rhombohedral Au$_{3}$PS$_{3}$ (R3c, #161) | PBEsol | compression modulus: 36 GPa
β-InSe (P6$_{3}$/mmc, #194), isolated sheet, 1-layer | MACE-MPA-0+D3(BJ) (machine-learned potential) | cleavage energy: 0.29 J m-2